Computed values

[HSE06] 4H-SiC, vanadium incorporated on the Si sublattice neighboring a Si-on-C antisite defect, 4H polytype, charge +2, spin 1/2, on the hexagonal site of C and the hexagonal site of Si, about Cs symmetry, nucleus: Si with 4 C at 1.88 to 1.90 Å, 3.59 Å from the atom with the most spin, mean of 2 alike: net unpaired spin inside the atomic Voronoi polyhedron = 0.005 electrons, N_s↑ − N_s↓ in the atom's PAW sphere = 0.001 electrons, net p-electron spin within the atom's projector augmented-wave sphere = 0.002 electrons
[HSE06] m-HfO2, N incorporated on the O sublattice neighboring Mg incorporated on the Hf sublattice, charge 0, spin 1/2, on the O site with 3 Hf at a mean 2.08 Å, about C1 symmetry, nucleus: Hf with 6 O at 2.09 to 2.19 Å and 1 N at 2.21 Å, 2.21 Å from the atom with the most spin: net unpaired spin inside the atomic Voronoi polyhedron = -0.007 electrons, N_s↑ − N_s↓ in the atom's PAW sphere = -0.001 electrons, net p-electron spin within the atom's projector augmented-wave sphere = -0.001 electrons, N_d↑ − N_d↓ in the atom's PAW sphere = -0.008 electrons
[PBEsol on HSE06 geometries] ordered Hf0.5Zr0.5O2 (Pc), W incorporated on the Hf sublattice neighboring F incorporated on the O sublattice, polar orthorhombic phase, Hf and Zr in alternate (001) planes, charge +1, spin 1, on the O site with 2 Hf and 1 Zr at a mean 2.11 Å, about C1 symmetry, nucleus: F with 1 W at 2.14 Å, 1 Hf at 2.29 Å and 1 Zr at 2.31 Å, part of the defect, 2.14 Å from the atom with the most spin: net unpaired spin inside the atomic Voronoi polyhedron = 0.059 electrons
[HSE06] diamond cubic Si, substitutional Te atom neighboring a substitutional Ga atom, charge 0, spin 1/2, about C3v symmetry, nucleus: Si with 4 Si at 2.35 to 2.36 Å, 5.77 Å from the atom with the most spin, mean of 6 alike (remark: the cell is far too small for this state; sensitive to the k-mesh): net unpaired spin inside the atomic Voronoi polyhedron = 0.006 electrons, N_s↑ − N_s↓ in the atom's PAW sphere = 0.002 electrons, net p-electron spin within the atom's projector augmented-wave sphere = 0.001 electrons
[r2SCAN on HSE06 geometries] A-La2O3, Y incorporated on the La sublattice neighboring Al incorporated on the La sublattice, charge +1, spin 1/2, about C1 symmetry, nucleus: La with 7 O at 2.33 to 3.17 Å, 3.17 Å from the atom with the most spin (remark: a lower, rearranged state exists): net unpaired spin inside the atomic Voronoi polyhedron = -0.001 electrons
[r2SCAN on HSE06 geometries] zinc-blende SiGe (F-43m), Ag on Si's site, an ordered alloy, charge -2, spin 1/2, about C1 symmetry, nucleus: Si with 4 Ge at 2.39 to 2.41 Å, 6.06 Å from the atom with the most spin: net unpaired spin inside the atomic Voronoi polyhedron = 0.028 electrons
[r2SCAN on HSE06 geometries] monoclinic ZrO2, native O interstitial neighboring Ta incorporated on the Zr sublattice, charge 0, spin 1/2, about C1 symmetry, nucleus: Ta with 7 O at 1.94 to 2.31 Å, part of the defect, 3.73 Å from the atom with the most spin (remark: this charge is never the stable one): net unpaired spin inside the atomic Voronoi polyhedron = -0.001 electrons